Calculated properties

With r2SCAN + Landauer transport, we obtain for the (30-31)[1-210] symmetric tilt grain boundary in hcp Hf (remark: this method missed its lab check) an area-normalized resistance of 2.95 fΩ m², an average probability of electron reflection of 60.2 % and a G/A (Landauer) of 0.2039 ×10¹⁵ S/m².
With r2SCAN + Landauer transport, we obtain for the Mo2N (fcc metal with ordered N in half of its octahedral holes)(001) / fcc Rh(111) junction (from bottom to top, interface supercell of 5:15 surface cells, strain no more than 1.9%, close-packed rows 4° off those of the crystal before) (remark: this method missed its lab check on sharp joins of pure metals; an idealized interface; may not be converged; it has moments that may be an artifact) an area-normalized resistance of 1.79 fΩ m², an average interface reflection coefficient for electrons coming from the Mo2N below of 53.7 %, an average probability that an electron coming from the upper Rh is reflected of 83.0 % and a G/A (Landauer) of 0.3812 ×10¹⁵ S/m².